Simulation summary

formula  case  method  remark  ionisation energy [eV]
WMoO6  2D slab, in-plane εxx = εyy = -0.8%  DFT-HSE06  doubtful  9.25
TaReS2Se2  2D slab  DFT-PBEsol  doubtful  5.78
argentous fluoride (AgF)  2D slab, in-plane εxx = εyy = -2%  DFT-r2SCAN  -  6.22
WCrO6  sheet  DFT-PBEsol  doubtful  8.97
cadmium dibromide (CdBr2)  2D slab, uniaxially strained in-plane by +2%, normal to a shortest lattice vector, remaining dimensions unchanged  DFT-r2SCAN  -  7.66
AmOI  sheet  PBEsol+U  -  6.16
InGa2TeSe2  2D slab, uniaxially strained in-plane by +3%, normal to a shortest lattice vector, remaining dimensions unchanged  HSE06@PBE  doubtful  5.67
hafnium(IV) sulfide (HfS2)  2D slab  HSE06@PBE  -  6.96
CdPb5O6  2D slab  DFT-HSE06  doubtful  5.09
GeSb2Se4  sheet  DFT (LDA)  doubtful  4.99
Sn2SeTe  2D slab  vdW-DF3-opt2  -  4.34
InSbSiTe4  2D slab  DFT-PBEsol  doubtful  4.49
aluminium monoselenide (AlSe)  2D slab, in-plane εxx = εyy = +2%  DFT-PBEsol  -  5.81
Ga4TeSeS2  2D slab, uniaxially strained by +1.5% along a shortest lattice vector, transverse dimensions unchanged  HSE06+D3(BJ)  doubtful  6.21
W2S2SeTe  2D slab  DFT-PBEsol  doubtful  5.46
Sb2SeS2  2D slab, in-plane εxx = εyy = +3%  LAK  -  5.65
BiSbSeTe2  2D slab  DFT-PBEsol  doubtful  5.54
Ge2Bi2Te5  2D slab  HSE12s  -  5.38
InGaSSe  2D slab, in-plane εxx = εyy = +1.5%  DFT-r2SCAN  doubtful  5.73
MoSeTe  sheet  DFT-PBEsol  doubtful  4.84
Pt2SSe3  2D slab, cell parameters taken from Ge2SSe3  HSE03  doubtful  6.12
As5P  2D slab  WC  doubtful  4.09
WMoS4  2D slab  DFT-PBEsol  -  5.86
SnInBiTe4  2D slab, uniaxially strained by +3% along a shortest lattice vector  DFT-PBEsol  doubtful  5.07
Ga2TeSe  2D slab  HSEsol  doubtful  5.88
ScGeBiTe4  2D slab, in-plane εxx = εyy = +1.5%  WC  doubtful  5.81
HfSn2Se6  2D slab, cell parameters taken from HfSn2S6  r2SCAN+rVV10  -  5.85
HfZrTi2Se8  2D slab, uniaxial strain εyy = +0.5%, y in-plane and ⊥ shortest lattice vector  DFT-HSE06  -  5.81
WTeO6  sheet  DFT-r2SCAN  doubtful  8.79
SnGeS3  2D slab, in-plane εxx = εyy = +2%  DFT-PBEsol  -  5.62
Hf4ZrSe10  2D slab, in-plane εxx = εyy = +0.75%  HISS+SOC  -  6.39
cobaltous iodide (CoI2)  2D slab  DFT-r2SCAN  -  5.99